DFT results

We ran r2SCAN on AgGeTeO6 in C2/c and found that its electrons per atom (filled shells, Te 5s) is 0.7, its band centre from the valence band top (filled shells, Te 5s) is -10.15 eV, its electrons per atom (filled shells, Te 5p) is 1.3, its band centre from the valence band top (filled shells, Te 5p) is -5.84 eV, its electrons per atom (filled shells, O 2p) is 5.0 and its band centre from the valence band top (filled shells, O 2p) is -3.15 eV.
We ran r2SCAN on CrNi2Si3 in Pmc21 and found that its electrons per atom (filled shells, Cr 3d) is 5.6, its band centre from the Fermi level (filled shells, Cr 3d) is -2.22 eV, its electrons per atom (filled shells, Ni 3d) is 8.9, its band centre from the Fermi level (filled shells, Ni 3d) is -2.79 eV, its electrons per atom (filled shells, Si 3p) is 2.8 and its band centre from the Fermi level (filled shells, Si 3p) is -4.46 eV.
When Cs2NaAlSb2 in Ibam is calculated with r2SCAN+rVV10, the electrons per atom (filled shells, Cs 5p) is 5.9, the band centre from the valence band top (filled shells, Cs 5p) is -9.57 eV, the electrons per atom (filled shells, Al 3p) is 2.0, the electrons per atom (filled shells, Sb 5s) is 1.6, the band centre from the valence band top (filled shells, Sb 5s) is -8.23 eV and the electrons per atom (filled shells, Sb 5p) is 4.3.
When GdYSe2F2 in P4mm is calculated with r2SCAN, the electrons per atom (filled shells, Se 4p) is 4.6, the band centre from the valence band top (filled shells, Se 4p) is -1.95 eV, the electrons per atom (filled shells, F 2p) is 5.6 and the band centre from the valence band top (filled shells, F 2p) is -6.29 eV.
We ran r2SCAN+rVV10 on GeSe in Cmcm and found that its electrons per atom (filled shells, Ge 4s) is 1.9, its band centre from the valence band top (filled shells, Ge 4s) is -7.18 eV, its electrons per atom (filled shells, Ge 4p) is 1.9, its electrons per atom (filled shells, Se 4p) is 4.3 and its band centre from the valence band top (filled shells, Se 4p) is -3.33 eV.
We ran r2SCAN on CaGe2O5 in Pbam and found that its electrons per atom (filled shells, Ge 4s) is 0.6, its band centre from the valence band top (filled shells, Ge 4s) is -7.31 eV, its electrons per atom (filled shells, Ge 4p) is 1.0, its band centre from the valence band top (filled shells, Ge 4p) is -4.16 eV, its electrons per atom (filled shells, O 2p) is 5.1 and its band centre from the valence band top (filled shells, O 2p) is -2.14 eV.
We ran r2SCAN+U on K2Li2NpO4 in C2/m and found that its electrons per atom (filled shells, O 2p) is 5.0 and its band centre from the valence band top (filled shells, O 2p) is -3.01 eV.
When CaAg11Zn in C2/m is calculated with r2SCAN, the electrons per atom (filled shells, Ag 4d) is 9.9, the band centre from the Fermi level (filled shells, Ag 4d) is -4.84 eV, the electrons per atom (filled shells, Zn 3d) is 10 and the band centre from the Fermi level (filled shells, Zn 3d) is -7.66 eV.
We ran r2SCAN on SrMgAu2Sn in I-4m2 and found that its electrons per atom (filled shells, Au 5d) is 9.8, its band centre from the Fermi level (filled shells, Au 5d) is -4.91 eV, its electrons per atom (filled shells, Sn 5s) is 1.7, its band centre from the Fermi level (filled shells, Sn 5s) is -7.45 eV, its electrons per atom (filled shells, Sn 5p) is 3.6 and its band centre from the Fermi level (filled shells, Sn 5p) is -2.91 eV.
We ran r2SCAN+U on Ca2MnWO6 in R3 and found that its electrons per atom (filled shells, Mn 3d) is 5.2, its band centre from the valence band top (filled shells, Mn 3d) is -2.28 eV, its electrons per atom (filled shells, W 5d) is 3.0, its band centre from the valence band top (filled shells, W 5d) is -5.52 eV, its electrons per atom (filled shells, O 2p) is 5.1 and its band centre from the valence band top (filled shells, O 2p) is -3.54 eV.
We ran r2SCAN+U on CuMnP2O7 in C2 and found that its electrons per atom (filled shells, Cu 3d) is 9.2, its band centre from the valence band top (filled shells, Cu 3d) is -2.38 eV, its electrons per atom (filled shells, Mn 3d) is 5.1, its band centre from the valence band top (filled shells, Mn 3d) is -2.50 eV, its electrons per atom (filled shells, P 3p) is 0.9 and its band centre from the valence band top (filled shells, P 3p) is -6.63 eV.
When Pt3AgGa2 in P4/mmm is calculated with r2SCAN, the electrons per atom (filled shells, Pt 5d) is 9.0, the band centre from the Fermi level (filled shells, Pt 5d) is -3.84 eV, the electrons per atom (filled shells, Ag 4d) is 9.8, the band centre from the Fermi level (filled shells, Ag 4d) is -4.48 eV, the electrons per atom (filled shells, Ga 4s) is 1.0 and the band centre from the Fermi level (filled shells, Ga 4s) is -8.42 eV.
We ran r2SCAN on WPt2 in Immm and found that its electrons per atom (filled shells, W 5d) is 4.9, its band centre from the Fermi level (filled shells, W 5d) is -3.46 eV, its electrons per atom (filled shells, Pt 5d) is 8.8 and its band centre from the Fermi level (filled shells, Pt 5d) is -4.29 eV.
We ran r2SCAN+rVV10 on La5Sn2Te2 in Cmce and found that its electrons per atom (filled shells, Sn 5p) is 2.8, its band centre from the Fermi level (filled shells, Sn 5p) is -1.88 eV, its electrons per atom (filled shells, Te 5s) is 1.6, its band centre from the Fermi level (filled shells, Te 5s) is -12.05 eV, its electrons per atom (filled shells, Te 5p) is 4.4 and its band centre from the Fermi level (filled shells, Te 5p) is -3.86 eV.
When Ca2NiRh3Sn4 in P-4m2 is calculated with r2SCAN, the electrons per atom (filled shells, Ni 3d) is 9.0, the band centre from the Fermi level (filled shells, Ni 3d) is -1.68 eV, the electrons per atom (filled shells, Rh 4d) is 8.6, the band centre from the Fermi level (filled shells, Rh 4d) is -2.45 eV, the electrons per atom (filled shells, Sn 5s) is 1.4 and the band centre from the Fermi level (filled shells, Sn 5s) is -7.90 eV.
We ran r2SCAN+rVV10 on US4I in P-1 and found that its electrons per atom (filled shells, U 6d) is 2.6, its electrons per atom (filled shells, U 5f) is 2.9, its band centre from the Fermi level (filled shells, U 5f) is -1.59 eV, its electrons per atom (filled shells, S 3p) is 4.1, its band centre from the Fermi level (filled shells, S 3p) is -3.90 eV and its electrons per atom (filled shells, I 5p) is 5.2.